NiCu2Al [F-43m]
functional: LAK
density of states N(E) averaged over approximately E_F ± 0.2 eV: 0.404 states/eV per atom
avg. Fermi velocity v_F: 8.118 10⁵ m/s

FPTa [P3m1]
functional: r²SCAN+rVV10
density of states N(E) averaged over approximately E_F ± 0.2 eV: 0.593 states/eV per atom
avg. Fermi velocity v_F: 4.072 10⁵ m/s

GeSi5W3 [Cm], uniaxially strained by -1.5% along [010]
functional: PBE
remark: doubtful
density of states N(E) averaged over approximately E_F ± 0.2 eV: 0.103 states/eV per atom

CaIn [Pm-3m], +2% uniaxial strain along [111]
functional: r2SCAN
density of states N(E) averaged over approximately E_F ± 0.2 eV: 0.448 states/eV per atom
avg. Fermi velocity v_F: 9.590 10⁵ m/s
elastic strain energy: 2.672 meV atom⁻¹
σ (uniaxial, tension positive): 1.549 GPa

Al2CGeMg [P3m1], uniaxially strained by +2.4% along [0001]
functional: r2SCAN
density of states N(E) averaged over approximately E_F ± 0.2 eV: 0.150 states/eV per atom
elastic strain energy: 3.185 meV atom⁻¹
σ (uniaxial, tension positive): 2.572 GPa

Ga2AsSb [R3m], on the lattice of In2AsSb
functional: PBE
remark: doubtful
density of states N(E) averaged over approximately E_F ± 0.2 eV: 0.094 states/eV per atom

FeSi2 [P4/mmm], +1.5% uniaxial strain along [100], other dimensions held
functional: PBEsol
density of states N(E) averaged over approximately E_F ± 0.2 eV: 0.400 states/eV per atom
avg. Fermi velocity v_F: 2.240 10⁵ m/s

LaNiSi [I41md], -3% equibiaxial strain in (001)
functional: PBEsol
density of states N(E) averaged over approximately E_F ± 0.2 eV: 0.771 states/eV per atom
elastic strain energy: 17.61 meV atom⁻¹
half-trace of the in-plane stress tensor (compression negative): -4.460 GPa

CoZn [P-6m2], +1.5% equibiaxial strain in (0001)
functional: PBEsol
density of states N(E) averaged over approximately E_F ± 0.2 eV: 1.150 states/eV per atom
avg. Fermi velocity v_F: 2.525 10⁵ m/s
spin polarization near the Fermi level: -62.71 %
maximum local spin moment: 1.316 μ_B
elastic strain energy: 4.420 meV atom⁻¹
half-trace of the in-plane stress tensor (compression negative): 4.404 GPa

AgAlNa4Sn2 [C2/m]
functional: PBE
remark: doubtful
density of states N(E) averaged over approximately E_F ± 0.2 eV: 0.150 states/eV per atom

Pt8PI [P-4]
functional: LDA
density of states N(E) averaged over approximately E_F ± 0.2 eV: 0.452 states/eV per atom

O4TiW [Cmmm], uniaxially strained by +3% along [001]
functional: LAK
density of states N(E) averaged over approximately E_F ± 0.2 eV: 0.649 states/eV per atom

MoRu [P-6m2], at p = 2.5 GPa
functional: rev-vdW-DF2
density of states N(E) averaged over approximately E_F ± 0.2 eV: 0.918 states/eV per atom
avg. Fermi velocity v_F: 5.083 10⁵ m/s

GePd2Si2 [I4/mmm], lattice parameters set to Ni2GeSi2 values
functional: PBE
density of states N(E) averaged over approximately E_F ± 0.2 eV: 0.238 states/eV per atom

CaIn2 [P63/mmc], +1% equibiaxial strain in (10-10)
functional: PBE+D3(BJ)
density of states N(E) averaged over approximately E_F ± 0.2 eV: 0.169 states/eV per atom

NiV2 [Fm-3m]
functional: PW91
density of states N(E) averaged over approximately E_F ± 0.2 eV: 1.824 states/eV per atom
avg. Fermi velocity v_F: 2.433 10⁵ m/s